| Crystal | Symmetry | Case | Theory | Remark | Electron affinity (EA) [eV] |
|---|---|---|---|---|---|
| orthorhombic BaAg2VS4 (barium silver vanadium sulfide) | I222 | (010) surface plane, slab thickness = 3.5 Å | EV93 | - | 3.84 |
| tetragonal ordered In0.5Al0.5Sb(100) surface | P-4m2 | slab thickness = 6.7 Å | PBEsol+D3 | - | 4.53 |
| monoclinic IrAsTe(010) surface | P21/c | slab thickness = 12.3 Å | hybrid DFT (HSE06) | - | 4.56 |
| monoclinic silver ferrite(001) surface | C2/c | slab thickness = 9.9 Å | hybrid DFT (HSE06) | doubtful | 3.47 |
| SrCaO4 | C2/m | (010) surface, 9.5 Å film | hybrid DFT (HSE06) | - | 0.72 |
| trigonal NaLiTa2S4 (sodium lithium tantalum sulfide) | P-3m1 | (11-20) surface plane, slab thickness = 8.3 Å | mBEEF | - | 3.61 |
| orthorhombic Ga2Al3P4As(010) surface | Imm2 | slab thickness = 5.8 Å | rSCAN | - | 5.11 |
| cubic HfNH(110) surface | F-43m | slab thickness = 7.0 Å | hybrid DFT (HSE06) | - | 2.14 |
| monoclinic ZrPt2Se5Te | Cm | two-dimensional structure, 1-layer-thick film | r²SCAN+D3(BJ) | doubtful | 4.49 |
| monoclinic BiSbSe2Te | P21/m | two-dimensional structure, 1-layer-thick film | TM | - | 4.60 |
| vacancy-ordered double perovskite Cs2TeBr6 | Fm-3m | (111) surface, 18.8 Å film | OFR2 | - | 3.61 |
| AcGaF6 | R-3m | (11-20) surface, 3.6 Å film | hybrid DFT (HSE06) | - | 2.43 |
| monoclinic Ba2CoB2O6(010) surface | C2/m | slab thickness = 7.9 Å | DFT (r2SCAN) | not the ground state | 2.71 |
| tetragonal CaCu2GeS4(100) surface | I-42m | slab thickness = 14.5 Å | SG4 | - | 3.64 |
| monoclinic SrSnS2 (strontium tin sulfide) | P21/m | (100) surface plane, slab thickness = 8.4 Å | SCAN+rVV10 | - | 3.16 |
| monoclinic Pb2HgO2Cl2(110) surface | C2/m | slab thickness = 3.7 Å | DFT (LDA) | - | 2.69 |
| orthorhombic SrScCuTe3 (strontium scandium copper telluride) | Cmcm | (110) surface plane, slab thickness = 4.0 Å | DFT (PBEsol) | - | 3.89 |
| TiTaO4 | P21/c | (001) surface, 10.1 Å film | HSE12s | - | 3.47 |
| In2AlNAs2 | P3m1 | (11-20) surface, 7.9 Å film | DFT (PBEsol) | - | 4.50 |
| scheelite-type scandium vanadate(001) surface | I41/a | slab thickness = 7.9 Å | DFT (PBEsol) | - | 5.36 |
| Na2CrF4 | P21/c | (010) surface, 18.7 Å film | vdW-DF-C09 | - | 1.47 |
| tetragonal BaVNiAs2 (barium vanadium nickel arsenide) | I-4m2 | (100) surface plane, slab thickness = 7.9 Å | hybrid DFT (HSE06) | doubtful | 3.40 |
| monoclinic NdY3S6 (neodymium yttrium sulfide) | P21/m | (001) surface plane, slab thickness = 10.6 Å | DFT (r2SCAN) | - | 4.25 |
| monoclinic magnesium tungstate | C2/c | two-dimensional structure, 1-layer-thick film | r²SCAN+D3(BJ) | - | 4.23 |
| monoclinic In6Ga2TeSe7 | Cm | two-dimensional structure, 2-layer-thick film | DFT (LDA) | doubtful | 4.72 |
| monoclinic RbGeF2Cl(010) surface | P21/m | slab thickness = 15.0 Å | DFT (PBEsol) | - | 2.56 |
| LaIrSbO6 | P312 | (11-20) surface, 10.6 Å film | hybrid DFT (HSE06) | - | 5.17 |
| BiSbS3 | C2/m | sheet, 2 layers | r²SCAN+D3(BJ) | - | 4.78 |
| tetragonal BaAgSF(100) surface | P4/nmm | slab thickness = 16.8 Å | r²SCAN+SOC | - | 2.33 |
| orthorhombic sodium aurate(100) surface | Cmcm | slab thickness = 5.4 Å | r²SCAN+D4 | - | 3.89 |
| monoclinic Co2Ge3O8(110) surface | C2/m | slab thickness = 14.7 Å | DFT (PBEsol) | - | 5.44 |
| hexagonal lead(II) oxide | P63mc | two-dimensional structure, 2-layer-thick film | HISS | doubtful | 2.08 |